Formula  Symmetry  Method  Result
MgO$_6$PtSr$_2$  R$\bar{3}$, rhombohedral  r2SCAN meta-GGA  Pt-projected spin moment magnitude from a calculation with spin-orbit coupling 0.42 μ_B; O-projected spin moment magnitude from a calculation with spin-orbit coupling 0.13 μ_B; total spin magnetization with SOC 1.42 μB per formula unit
Ir$_2$O$_6$Sr  P$\bar{3}$1m, trigonal  r2SCAN meta-GGA  Ir-projected spin moment magnitude from a calculation with spin-orbit coupling 0.57 μ_B